formula & case & method & remark & result \\
\hline
amorphous Ga-Zn oxide (Ga:Zn = 1:1) & O atom (bonded to 2 Ga and 1 Zn; 3.58 Å from the defect) at an O vacancy (charge +2; the missing O was bonded to 2 Ga and 1 Zn; nearest metals Ga at 1.6 Å, Ga at 2.0 Å, Zn at 2.0 Å, Zn at 3.0 Å and Zn at 3.4 Å) & r2SCAN & such values missed their lab check; a learned potential made the glass; includes a lasting rearrangement of the glass & C_Q (e²qQ/h) of ¹⁷O 5.52 MHz; EFG asymmetry parameter η 0.13 \\
amorphous InGaZnO_x (In/Ga/Zn molar ratio 3/1/1) & O atom (bonded to 2 In and 1 Zn; 2.31 Å from the defect) at an O vacancy holding one H (charge +1; as H on metal; the missing O was bonded to 2 In and 2 Zn; nearest metals Zn at 1.5 Å, In at 2.2 Å, In at 2.3 Å, Zn at 2.3 Å and Zn at 3.4 Å) & HSE06 on r²SCAN geometries & such values missed their lab check; a learned potential made the glass & C_Q (e²qQ/h) of ¹⁷O 5.36 MHz \\
amorphous oxide of In and Ga in the atomic ratio 3:1 & O atom (bonded to 4 In at 2.10 to 2.37 Å), pristine, quenched model 5 & r²SCAN with semicore states & such values missed their lab check; a learned potential made the glass & C_Q (e²qQ/h) of ¹⁷O 2.60 MHz \\
a-InGaZnO4 cooled at a rate of 3 × 10¹² K/s & O atom (bonded to 1 In, 1 Ga and 2 Zn at 1.87 to 2.18 Å), pristine, quenched model 6 & LAK on r²SCAN geometries & such values missed their lab check; a learned potential made the glass & C_Q (e²qQ/h) of ¹⁷O -2.12 MHz \\
amorphous In-Ga oxide (In:Ga = 1:1) & O atom (bonded to 5 In at 2.21 to 2.55 Å), defect-free, quenched sample 5 & r²SCAN with semicore states & such values missed their lab check; a learned potential made the glass & C_Q (e²qQ/h) of ¹⁷O 1.76 MHz \\
amorphous In-Ga-Zn oxide (In:Ga:Zn = 1:4:1) & O atom (bonded to 3 Ga at 1.82 to 1.88 Å), defect-free, quenched sample 4 & LAK on r²SCAN geometries & such values missed their lab check; a learned potential made the glass & C_Q (e²qQ/h) of ¹⁷O 4.78 MHz \\
amorphous oxide of In and Ga in the atomic ratio 2:1 & O atom (bonded to 2 In and 1 Ga; to 3 In without the defect; 2.40 Å from the defect) at interstitial H (charge -1; as H on metal; nearest metals In at 1.8 Å, In at 2.0 Å, Ga at 2.7 Å, In at 3.5 Å and In at 3.6 Å) & LAK on r²SCAN geometries & such values missed their lab check; a learned potential made the glass; usually not the lowest form at this charge; includes a lasting rearrangement of the glass & C_Q (e²qQ/h) of ¹⁷O 5.44 MHz \\
amorphous oxide of Ga and Zn in the atomic ratio 2:1 & O atom (bonded to 3 Ga; 2.77 Å from the defect) at an O vacancy holding one H (charge +1; as H on metal; the missing O was bonded to 2 Ga and 1 Zn; nearest metals Ga at 1.6 Å, Zn at 2.4 Å, Ga at 2.4 Å, Ga at 3.1 Å and Ga at 3.1 Å) & r2SCAN & such values missed their lab check; a learned potential made the glass & C_Q (e²qQ/h) of ¹⁷O 6.02 MHz; EFG asymmetry parameter η 0.11 \\
amorphous InGaZnO_x (In/Ga/Zn molar ratio 10/1/1) & O atom (bonded to 4 In; 2.72 Å from the defect) at interstitial H (charge -1; as a hydroxyl; nearest metals Zn at 2.5 Å, In at 2.6 Å, In at 2.8 Å, In at 2.9 Å and In at 3.3 Å) & HSE06 on r²SCAN geometries & such values missed their lab check; a learned potential made the glass; it may ionize in a larger cell; metals trap two of the electrons, and in HSE06 such forms are almost never as stable as charge +1; the sign means little, as η is near 1 & C_Q (e²qQ/h) of ¹⁷O -3.45 MHz \\
amorphous In-Ga-Zn oxide (In:Ga:Zn = 2:3:1) & O atom (bonded to 1 In and 2 Ga; 3.36 Å from the defect) at interstitial H (charge +1; as a hydroxyl; nearest metals Zn at 2.3 Å, Ga at 2.6 Å, In at 2.6 Å, In at 2.7 Å and Ga at 2.9 Å) & HSE06 on r²SCAN geometries & such values missed their lab check; a learned potential made the glass & C_Q (e²qQ/h) of ¹⁷O 5.05 MHz \\
amorphous oxide of In and Zn in the atomic ratio 5:1 & O atom (bonded to 4 In; 2.48 Å from the defect) at an O vacancy (charge +2; the missing O was bonded to 3 In; nearest metals In at 1.9 Å, In at 2.0 Å, In at 2.2 Å, In at 3.7 Å and In at 3.9 Å) & HSE06 on r²SCAN geometries & such values missed their lab check; a learned potential made the glass & C_Q (e²qQ/h) of ¹⁷O 2.68 MHz \\
amorphous InGaZnO_x (In/Ga/Zn molar ratio 5/1/6) & O atom (bonded to 1 In and 3 Zn; 2.89 Å from the defect) at an O vacancy holding one H (charge +1; as H on metal; the missing O was bonded to 2 In and 2 Zn; nearest metals Zn at 1.7 Å, In at 2.0 Å, In at 2.6 Å, Zn at 2.8 Å and Zn at 3.0 Å) & r2SCAN & such values missed their lab check; a learned potential made the glass & C_Q (e²qQ/h) of ¹⁷O 2.72 MHz; EFG asymmetry parameter η 0.56 \\